Calculated properties

| Crystal | Symmetry | System | Theory | Remark | Work function [eV] |
|---|---|---|---|---|---|
| TaCo4Al5 | P4/mmm | (101) surface, 8.3 Å film | vdW-DF | - | 3.85 |
| Ta2VC2 | R-3m | (11-20) surface, 4.6 Å film | HISS+SOC | - | 3.60 |
| Al2Cu3Au2 | C2/m | (0 0 1) face, 18.9-Å-thick slab | DFT-r2SCAN | - | 4.40 |
| Rh2Ti | Pnma | (0 0 1) face, 15.6-Å-thick slab | DFT-PBEsol | - | 4.43 |
| PtCo3Rh | - | (11-20) thin film, approx. thickness 8 Å, Cu instead of the outermost Rh | DFT-HSE06 | - | 4.43 |
| AlCuTi | P-6m2 | (11-20) face, 4.2-Å-thick slab | DFT-HSE06 | - | 4.26 |
| Al3CuNb2 | P63/mmc | (10-10) face, 13.3-Å-thick slab | DFT (LDA) | - | 4.38 |
| lapieite (NiCuSbS3) | - | (0 1 0) face, 7.4-Å-thick slab | DFT-PBEsol | - | 5.24 |
| Ti5AlPb2 | I4/mcm | (101) surface, 11.6 Å film | HISS | - | 3.86 |
| Ti3Se2 | I4/mmm | 2D form, 1-layer | DFT-r2SCAN | - | 4.27 |
| NiPtCo4 | P6/mmm | (11-20) face, 8.0-Å-thick slab | DFT-PBEsol | - | 5.05 |
| Ga2Zn2Mn3 | C2/m | (1 0 0) face, 9.0-Å-thick slab | DFT-HSE06 | doubtful | 4.03 |